{"formula": "Ge3TeSe2", "sg": "P3m1", "case": "Co on Ge's site, site 1b at 1/3 2/3 0.32", "xc": "DFT-HSE06", "acceptor ionization energy (1-/0) [eV]": 0.35, "transition level ε(1-/0) measured down from the CBM [eV]": 0.35}
{"formula": "Zr2Pt2GaBi", "sg": "I-42d", "case": "Ga vacancy (VGa)", "xc": "DFT-HSE06", "transition level ε(3-/2-) measured from the VBM [eV]": 0.91, "transition level ε(3-/2-) measured down from the CBM [eV]": 0.33}
{"formula": "CuAu-type In0.5Ga0.5As", "case": "Fe-for-Ga substitution (FeGa)", "xc": "DFT-HSE06", "acceptor ionization energy (1-/0) [eV]": 0.27, "transition level ε(1-/0) measured down from the CBM [eV]": 0.44}
{"formula": "stephanite (Ag5SbS4)", "case": "interstitial H (H_i)", "xc": "DD-RSH-CAM", "transition level ε(1-/1+) measured from the VBM [eV]": 1.44, "transition level ε(1-/1+) measured down from the CBM [eV]": 0.35}